DFT results

SiCO4 (space group C2) by SevenNet-0 (machine-learned potential) -> heat of formation -1.86 eV per atom
Li6CTe (space group P-6m2) by DFT-LDA -> V/N 14.6 Å3/atom
Zn5SSe3Te (space group Imm2), biaxial ε∥ = -0.8%, (001) plane by Stillinger-Weber (force field) -> strain-induced change in total energy 1.105 meV per atom, mean in-plane stress (negative in compression) -0.933 GPa
MgSnO2 (magnesium tin oxide) (space group P4/nmm) by r2SCAN+rVV10 -> unit-cell parameter a 3.901 Å, c lattice constant 8.931 Å, calculated density 4.277 g/cc, mean nearest-neighbour (NN) spacing 2.103 Å
Ta3VO10 (tantalum vanadium oxide) (space group Pm), biaxial ε∥ = +1%, (001) plane by PBE0 -> calculated energy gap 3.58 eV
PbMoO5 (lead molybdenum oxide) (space group Amm2) by DFT-LDA (remark: doubtful: it includes the strain energy of another functional's geometry) -> heat of formation -1.67 eV per atom
PbSe, sheet, +1% biaxial strain in its plane by LAK -> hole conductivity effective mass (directional harmonic mean) 0.154 m0
ZrAgZnC2 (space group I-4m2) by DFT-LDA -> V/N 18.0 Å3/atom
HgZnSeTe (space group Pmm2) by SevenNet-l3i5 (machine-learned potential) -> minimum optical phonon frequency ω_min at the Γ point (imaginary modes negative) 30.82 1/cm
SnSiO4 (space group P21), +3.6% shear strain between [100] and [010] by DFT (PBEsol) -> calculated direct gap Eg,dir 2.569 eV
Mo2SSe2Te (space group P3m1), biaxial ε∥ = +1.6%, (0001) plane by PBE+D3(BJ) (remark: without LO-TO splitting) -> highest optical phonon frequency at Γ 417 1/cm
AlB3N2P2 (space group P3m1), external pressure of 0.5 GPa by r2SCAN+rVV10 -> DOS near EF (about ±0.2 eV) 0.153 states/eV per atom
GeSc2Se2Te2 (space group I-4m2) by DFT (r2SCAN) -> calculated density 5.208 g/cc, mean nearest-neighbour (NN) spacing 2.779 Å, unit-cell parameter a 5.783 Å, c lattice constant 10.98 Å, avg. NN distance at the Sc site (6 neighbors) 2.854 Å
Sc3Co2Si3 (scandium cobalt silicide) (space group Cmcm) by DFT (PBE) -> largest atomic spin magnetic moment 0.000 μB
CaMgCd2Cl8 (space group P2/m) by PBEsol+D3(BJ) -> effective mass of electrons 0.45 m0
Hf3Zr2Si4N (space group R3m) by SevenNet-l3i5 (machine-learned potential) (remark: doubtful: it relaxed to a cell whose proportions differ from the given one's by over 8%) -> minimum optical phonon frequency ω_min at the Γ point (imaginary modes negative) 56.22 1/cm